Calculated properties

Within PET-OMAD-S (machine-learned potential), Ir₃Ga₂Al (P4/mmm) is found to have a lowest optical phonon at the zone centre (negative if imaginary) of 72.32 cm⁻¹.